First-principles data

vdW-DF-cx gives ordered CdTe0.5Se0.5 (Cm, monoclinic) (+3% strain along [010], no Poisson relaxation) an electron effective mass of 0.06 m_e. LDA gives Ba2InSbSe5 (Cmc2_1, orthorhombic) (biaxial ε_∥ = -1.5%, (001) plane) an electron effective mass of 0.19 m_e. PBE gives Sn2ZrTiO6 (Pmm2) (remark: doubtful) an electron effective mass of 0.51 m_e. RPBE+D3 gives PbSiCl6 (C2) (+2.4% uniaxial strain along [100], other dimensions held) (remark: doubtful) an electron effective mass of 2.10 m_e. revPBE+D3(BJ) gives NaP2BiSe6 (P2_1, monoclinic) (biaxial ε_∥ = -1%, (001) plane) (remark: doubtful: the k-points may have missed a band edge, or a crossing of bands) an electron effective mass of 1.32 m_e. SCAN gives InB2N2P (P3m1) an electron effective mass of 0.23 m_e. optB88-vdW gives Ge2Sc2Te5 (Cm, monoclinic) (remark: doubtful) an electron effective mass of 0.80 m_e. r2SCAN gives CaGaSiH (P3m1, trigonal) (constrained to the CaGaGeH lattice) an electron effective mass of 0.26 m_e.